Calculated properties

PBE0-D3(BJ) on r2SCAN+rVV10 geometries predicts that the reaction Si-CH3 + HF → Si-F + CH4 of one molecule with one Si-CH3 bond in organosilicate glass (SiCOH) with two methyl groups to three Si (modelled as Si27C18O45H54) (at one 1.83 Å bond picked as typical, with the attacked Si bonded to 3 O and 1 C, and the leaving C to 3 H and 1 Si at angles of 108°, 111° and 113° to the bond) (remark: not checked against measurements; the glass is a bond-switching model) has a reactant complex energy with respect to the isolated molecule and the empty glass of -0.31 eV.
PBE0-D3(BJ) on r2SCAN+rVV10 geometries gives the reaction Si-N + H2O → Si-OH + H-N of one molecule with one Si-N bond in Hf2Si2O5N2 in the amorphous state (at one 1.7 Å bond picked as typical, with the attacked Si bonded to 2 O and 2 N, and the leaving N to 3 Si at angles of 122° and 123° to the bond) (remark: not checked against measurements; a learned potential made the glass; other bonds change too; the search is unsure in glasses with a metal) a reactant complex energy with respect to the isolated molecule and the empty glass of -1.44 eV.
r2SCAN on r2SCAN+rVV10 geometries predicts that the reaction Si-O + H2 → Si-H + H-O of one molecule with one Si-O bond in borophosphosilicate glass (Si28B6P4O75, B:P:Si = 3:2:14) (at one 1.62 Å bond picked for a low product, with the attacked Si bonded to 4 O, and the leaving O to 1 B and 1 Si at an angle of 121° to the bond) (remark: not checked against measurements; the glass is a bond-switching model; other bonds change too; includes a lasting rearrangement of the glass) has a reactant complex energy with respect to the isolated molecule and the empty glass of 0.17 eV.
r2SCAN on r2SCAN+rVV10 geometries predicts that the reaction Si-OH + HF → Si-F + H2O of one molecule with one Si-OH bond in amorphous SiO2 with one OH group to six Si (modelled as Si36O75H6) (at one 1.6 Å bond picked for a low product, with the attacked Si bonded to 4 O, and the leaving O to 1 H and 1 Si at an angle of 118° to the bond) (remark: not checked against measurements; the glass is a bond-switching model) has a reactant complex energy with respect to the isolated molecule and the empty glass of -0.20 eV.
r2SCAN+rVV10 predicts that the reaction Si-O + H2O → Si-OH + H-O of one molecule with one Si-O bond in Al2SiO5 in the amorphous state (at one 1.61 Å bond picked as typical, with the attacked Si bonded to 4 O, and the leaving O to 2 Si at an angle of 144° to the bond) (remark: not checked against measurements; a learned potential made the glass; other bonds change too; the search is unsure in glasses with a metal) has a reactant complex energy with respect to the isolated molecule and the empty glass of -1.44 eV.
r2SCAN+rVV10 gives the reaction Si-O + HCl → Si-Cl + H-O of one molecule with one Si-O bond in Si42C10O64 model of amorphous silicon oxycarbide containing 9 at.% carbon and no hydrogen (at one 1.67 Å bond picked as typical, with the attacked Si bonded to 3 O and 1 C, and the leaving O to 2 Si at an angle of 131° to the bond) (remark: not checked against measurements; the glass is a bond-switching model) a reactant complex energy with respect to the isolated molecule and the empty glass of -0.55 eV.
PBE0-D3(BJ) on r2SCAN+rVV10 geometries predicts that the reaction Si-C + NH3 → Si-NH2 + H-C of one molecule with one Si-C bond in amorphous SiOCN containing 11 atomic percent hydrogen (modeled as Si40O40N18C10H14) (at one 1.98 Å bond picked for a low transition state and for a low product, with the attacked Si bonded to 2 O, 1 N and 1 C, and the leaving C to 2 H and 2 Si at angles of 97°, 109° and 140° to the bond) (remark: not checked against measurements; the glass is a bond-switching model; other bonds change too) has a reactant complex energy with respect to the isolated molecule and the empty glass of -0.42 eV.
rev-vdW-DF2 on r2SCAN+rVV10 geometries predicts that the reaction Si-O + NH3 → Si-NH2 + H-O of one molecule with one Si-O bond in SiOₓ glass (x = 1.75, simulated as Si40O70) (at one 1.63 Å bond picked as typical, with the attacked Si bonded to 3 O and 1 Si, and the leaving O to 2 Si at an angle of 144° to the bond) (remark: not checked against measurements; the glass is a bond-switching model) has a reactant complex energy with respect to the isolated molecule and the empty glass of -0.49 eV.
r2SCAN+rVV10 gives the reaction Si-O + H2 → Si-H + H-O of one molecule with one Si-O bond in Si32C16O48H32 model of organosilicate glass (SiCOH) in which one bridge in four is CH2 (at one 1.63 Å bond picked as typical, with the attacked Si bonded to 4 O, and the leaving O to 2 Si at an angle of 144° to the bond) (remark: not checked against measurements; the glass is a bond-switching model) a reactant complex energy with respect to the isolated molecule and the empty glass of -0.10 eV.
r2SCAN on r2SCAN+rVV10 geometries predicts that the reaction Al-O + H2S → Al-SH + H-O of one molecule with one Al-O bond in amorphous Al2O3 (at one 1.82 Å bond picked as typical, with the attacked Al bonded to 5 O, and the leaving O to 3 Al at angles of 118° and 132° to the bond) (remark: not checked against measurements; a learned potential made the glass; other bonds change too; the search is unsure in glasses with a metal; includes a lasting rearrangement of the glass) has a reactant complex energy with respect to the isolated molecule and the empty glass of 4.65 eV.
r2SCAN on r2SCAN+rVV10 geometries predicts that the reaction Al-N + H2O → Al-OH + H-N of one molecule with one Al-N bond in amorphous Al3O3N (at one 1.78 Å bond picked as typical, with the attacked Al bonded to 2 O and 2 N, and the leaving N to 4 Al at angles of 94°, 110° and 116° to the bond) (remark: not checked against measurements; a learned potential made the glass; other bonds change too; the search is unsure in glasses with a metal) has a reactant complex energy with respect to the isolated molecule and the empty glass of 0.61 eV.
rev-vdW-DF2 on r2SCAN+rVV10 geometries gives the reaction Si-C + NH3 → Si-NH2 + H-C of one molecule with one Si-C bond in amorphous SiBCN containing 8 atomic percent hydrogen (modeled as Si28B24N54C8H10) (at one 1.88 Å bond picked as typical, with the attacked Si bonded to 3 N and 1 C, and the leaving C to 1 B and 3 Si at angles of 77°, 99° and 115° to the bond) (remark: not checked against measurements; the glass is a bond-switching model; other bonds change too; this glass's gap and easiest reactions may be those of defects; counted from a lower form of the glass) a reactant complex energy with respect to the isolated molecule and the empty glass of -0.80 eV.
r2SCAN+rVV10 predicts that the reaction B-N + NH3 → B-NH2 + H-N of one molecule with one B-N bond in amorphous BN with sp² bonding (at one 1.51 Å bond picked for a low transition state and for a low product, with the attacked B bonded to 3 N, and the leaving N to 3 B at angles of 105° and 135° to the bond) (remark: not checked against measurements; the glass is a bond-switching model; the molecule is no longer intact at the start) has a reactant complex energy with respect to the isolated molecule and the empty glass of -1.26 eV.
PBE0-D3(BJ) on r2SCAN+rVV10 geometries predicts that the reaction Si-C + HCl → Si-Cl + H-C of one molecule with one Si-C bond in Si36N22C28H54 model of a-SiCN:H at 39 at% H (at one 1.92 Å bond picked for a low transition state, with the attacked Si bonded to 2 N and 2 C, and the leaving C to 1 H and 3 Si at angles of 93°, 102° and 146° to the bond) (remark: not checked against measurements; the glass is a bond-switching model) has a reactant complex energy with respect to the isolated molecule and the empty glass of -0.36 eV.
rev-vdW-DF2 on r2SCAN+rVV10 geometries gives the reaction Si-H + H2 → Si-H + H2 of one molecule with one Si-H bond in hydrogenated amorphous silicon, with 10% H (modelled as H12Si108) (at one 1.49 Å bond picked for a low transition state, with the attacked Si bonded to 2 H and 2 Si, and the leaving H to 1 Si) (remark: not checked against measurements; a learned potential made the glass; some cells of the glass have a lower form) a reactant complex energy with respect to the isolated molecule and the empty glass of -0.17 eV.
rev-vdW-DF2 on r2SCAN+rVV10 geometries gives the reaction Si-O + H2O → Si-OH + H-O of one molecule with one Si-O bond in amorphous Y2Si2O7 (at one 1.57 Å bond picked for a low transition state, with the attacked Si bonded to 4 O, and the leaving O to 1 Si and 1 Y at an angle of 139° to the bond) (remark: not checked against measurements; a learned potential made the glass; other bonds change too; the search is unsure in glasses with a metal; includes a lasting rearrangement of the glass) a reactant complex energy with respect to the isolated molecule and the empty glass of -0.91 eV.
r2SCAN on r2SCAN+rVV10 geometries gives the reaction Si-O + NH3 → Si-NH2 + H-O of one molecule with one Si-O bond in bond-switching model of amorphous SiO2 at normal density (at one 1.61 Å bond picked as typical, with the attacked Si bonded to 4 O, and the leaving O to 2 Si at an angle of 132° to the bond) (remark: not checked against measurements; the glass is a bond-switching model) a reactant complex energy with respect to the isolated molecule and the empty glass of -0.03 eV.
PBE0-D3(BJ) on r2SCAN+rVV10 geometries predicts that the reaction Si-C + NH3 → Si-NH2 + H-C of one molecule with one Si-C bond in Si46N32C26H28 model of a-SiCN:H at 21 at% H (at one 1.88 Å bond picked as typical, with the attacked Si bonded to 2 N and 2 C, and the leaving C to 1 H and 3 Si at angles of 109°, 114° and 116° to the bond) (remark: not checked against measurements; the glass is a bond-switching model; this glass's gap and easiest reactions may be those of defects) has a reactant complex energy with respect to the isolated molecule and the empty glass of -0.62 eV.
r2SCAN+rVV10 gives the reaction Si-CH3 + HF → Si-F + CH4 of one molecule with one Si-CH3 bond in organosilicate glass (SiCOH) with one methyl group to three Si (modelled as Si30C10O55H30) (at one 1.84 Å bond picked as typical, with the attacked Si bonded to 3 O and 1 C, and the leaving C to 3 H and 1 Si at angles of 111°, 111° and 111° to the bond) (remark: not checked against measurements; the glass is a bond-switching model) a reactant complex energy with respect to the isolated molecule and the empty glass of -0.55 eV.
rev-vdW-DF2 on r2SCAN+rVV10 geometries gives the reaction Si-Si + HCl → Si-Cl + H-Si of one molecule with one Si-Si bond in hydrogenated amorphous silicon carbide (SiC:H) with 42% H (modelled as Si40C44H60) (at one 2.39 Å bond picked as typical, with the attacked Si bonded to 1 H, 2 C and 1 Si, and the leaving Si to 2 C and 2 Si at angles of 95°, 115° and 130° to the bond) (remark: not checked against measurements; the glass is a bond-switching model) a reactant complex energy with respect to the isolated molecule and the empty glass of 0.41 eV.
r2SCAN on r2SCAN+rVV10 geometries gives the reaction Mg-O + H2O → Mg-OH + H-O of one molecule with one Mg-O bond in CaMgSi2O6 in the amorphous state (at one 1.91 Å bond picked as typical, with the attacked Mg bonded to 4 O, and the leaving O to 1 Si, 1 Mg and 1 Ca at angles of 98° and 142° to the bond) (remark: not checked against measurements; a learned potential made the glass; other bonds change too; the search is unsure in glasses with a metal) a reactant complex energy with respect to the isolated molecule and the empty glass of 0.19 eV.
PBE0-D3(BJ) on r2SCAN+rVV10 geometries predicts that the reaction Zr-O + H2O → Zr-OH + H-O of one molecule with one Zr-O bond in ZrSiO4 in the amorphous state (at one 2.12 Å bond picked as typical, with the attacked Zr bonded to 7 O, and the leaving O to 3 Zr at angles of 109° and 132° to the bond) (remark: not checked against measurements; a learned potential made the glass; other bonds change too; the search is unsure in glasses with a metal; includes a lasting rearrangement of the glass) has a reactant complex energy with respect to the isolated molecule and the empty glass of -1.28 eV.
rev-vdW-DF2 on r2SCAN+rVV10 geometries gives the reaction Si-N + H2O → Si-OH + H-N of one molecule with one Si-N bond in Si2N2O in the amorphous state (at one 1.75 Å bond picked as typical, with the attacked Si bonded to 4 N, and the leaving N to 3 Si at angles of 109° and 121° to the bond) (remark: not checked against measurements; a learned potential made the glass) a reactant complex energy with respect to the isolated molecule and the empty glass of -0.23 eV.
PBE0-D3(BJ) on r2SCAN+rVV10 geometries gives the reaction P-O + H2O → P-OH + H-O of one molecule with one P-O bond in PSG with a 1:8 P:Si atomic ratio (modeled as Si32P4O74) (at one 1.59 Å bond picked as typical, with the attacked P bonded to 4 O, and the leaving O to 2 P at an angle of 133° to the bond) (remark: not checked against measurements; the glass is a bond-switching model) a reactant complex energy with respect to the isolated molecule and the empty glass of -0.47 eV.